Computed values

1. the gas-phase reaction Ir(acac)(chd) + H2 → IrH(chd) + Hacac, acac: acetylacetonato, chd: 1,3-cyclohexadiene: transition-state theory on ωB97M-V (remark: not checked against measurements; the saddle lies below the separated products; oxidative addition wasn't searched) log10 of the pseudo-first-order rate coefficient (s⁻¹) at 200 °C under 100 Pa of the co-reactant -8.3, log10 of the pseudo-first-order rate coefficient (s⁻¹) at 300 °C under 100 Pa of the co-reactant -6.2, log10 of the pseudo-first-order rate coefficient (s⁻¹) at 400 °C under 100 Pa of the co-reactant -4.6
2. gas-phase reaction ZrCp2Me2 + H2O → ZrCpMe2(OH) + CpH: transition-state theory on r2SCAN-D4//PBE0-D3(BJ) (remark: not checked against measurements; the barrier from the reactants' complex may be much higher) log10 of the pseudo-first-order rate coefficient (s⁻¹) at 200 °C under 100 Pa of the co-reactant -5.9, log10 of the pseudo-first-order rate coefficient (s⁻¹) at 300 °C under 100 Pa of the co-reactant -4.4, log10 of the pseudo-first-order rate coefficient (s⁻¹) at 400 °C under 100 Pa of the co-reactant -3.3
3. gas-phase reaction In(acac)3 + NH3 → In(NH2)(acac)2 + Hacac, acac: acetylacetonato: transition-state theory on r2SCAN-D4//ωB97M-V (remark: not checked against measurements; the saddle lies below the separated products; the barrier from the reactants' complex may be much higher) log10 of the pseudo-first-order rate coefficient (s⁻¹) at 200 °C under 100 Pa of the co-reactant -6.2, log10 of the pseudo-first-order rate coefficient (s⁻¹) at 300 °C under 100 Pa of the co-reactant -4.7, log10 of the pseudo-first-order rate coefficient (s⁻¹) at 400 °C under 100 Pa of the co-reactant -3.6
4. gas-phase reaction SiPh(OMe)3 + H2O → Si(OH)(OMe)3 + C6H6: transition-state theory on r2SCAN-D4//PBE0-D3(BJ) (remark: not checked against measurements; the barrier from the reactants' complex may be much higher) log10 of the pseudo-first-order rate coefficient (s⁻¹) at 200 °C under 100 Pa of the co-reactant -12.9, log10 of the pseudo-first-order rate coefficient (s⁻¹) at 300 °C under 100 Pa of the co-reactant -10.3, log10 of the pseudo-first-order rate coefficient (s⁻¹) at 400 °C under 100 Pa of the co-reactant -8.5